DFT results

Task: estimate the r²SCAN+rVV10 result for a Cr adatom on Rh(100) (remark: the program warned about an electronic state; functionals disagree on its spin).
Answer: d$_{min}$(adatom–Rh) at the lowest-energy adsorption site 2.53 Å, perpendicular height over the clean surface's highest atom, in the most favorable site 1.70 Å, q$_{Bader}$ at the most stable adsorption site 0.76 e and Hirshfeld spin moment (absolute value) of the adsorbed atom at its global-minimum adsorption site 3.76 μB